## IrIn2 [P4/mmm]
AM05 results
remark: without LO-TO splitting
maximum zone-center phonon frequency (no LO-TO splitting): 203 cm⁻¹

## InAl₂NAs₂ [Imm2, no. 44], -1.5% biaxial strain in the (100) plane
PBEsol results
remark: without LO-TO splitting
maximum zone-center phonon frequency (no LO-TO splitting): 732 cm⁻¹

## cobalt palladium germanide (CoPdGe₄) [R3̄m, no. 166], -1% biaxial strain in the (0001) plane
r2SCAN results
remark: without LO-TO splitting
maximum zone-center phonon frequency (no LO-TO splitting): 243 cm⁻¹

## hafnium silver zinc nitride (Hf₄AgZnN₂) [P6̄m2, no. 187]
PBEsol results
remark: without LO-TO splitting
maximum zone-center phonon frequency (no LO-TO splitting): 545 cm⁻¹

## ordered Hf₀.₅Zr₀.₅O₂ [I4̄m2, no. 119], at 5 GPa
r2SCAN results
remark: without LO-TO splitting
maximum zone-center phonon frequency (no LO-TO splitting): 671 cm⁻¹

## ordered Mg₀.₂₅Zn₀.₇₅ZrRh [I4mm, no. 107], -0.8% uniaxial strain along [001]
PBEsol results
remark: without LO-TO splitting
maximum zone-center phonon frequency (no LO-TO splitting): 322 cm⁻¹

## Ga₂Al₂BSb₅ [R3m, no. 160]
PET-OMat-S (machine-learned potential) results
remark: without LO-TO splitting
maximum zone-center phonon frequency (no LO-TO splitting): 527 cm⁻¹

## ordered Cd₀.₅Zn₀.₅SiSb₀.₅P₁.₅ [P1, no. 1], at 4 GPa
PBEsol results
remark: without LO-TO splitting
maximum zone-center phonon frequency (no LO-TO splitting): 500 cm⁻¹